omega-iron by r2SCAN -> plasma energy 6.75 eV, root mean square (RMS) electron velocity on the Fermi surface 5.67 ×10⁵ m/s, product of resistivity and mean free path 7.61 ×10⁻¹⁶ Ω m², minimum plasma frequency 6.35 eV, max. plasma freq. 7.48 eV, resistivity scaling figure of merit ρλ for the best axis 6.31 ×10⁻¹⁶ Ω m²; vs experiment: Fe (Im-3m): plasma energy = 4.1 eV
tetragonal Mg5Rh3 (I4/mmm, tetragonal) by r2SCAN -> plasma energy 4.84 eV, root mean square (RMS) electron velocity on the Fermi surface 7.05 ×10⁵ m/s, product of resistivity and mean free path 15.5 ×10⁻¹⁶ Ω m², minimum plasma frequency 4.78 eV, max. plasma freq. 4.97 eV, resistivity scaling figure of merit ρλ for the best axis 15.3 ×10⁻¹⁶ Ω m²